Simulation summary

crystal & symmetry & method & B_0 [GPa] \\
\hline
PbGe7 & R3, rhombohedral & DFT (PBEsol) & 50 \\
Ti3Mo5 & Im-3m, cubic & DFT (PBEsol) & 210 \\
TbRu2B2 & I4/mmm, tetragonal & DFT (r2SCAN) & 127 \\
Cd2HgMg2S5 & R3m & MACE-MPA-0 (machine-learned potential) & 51 \\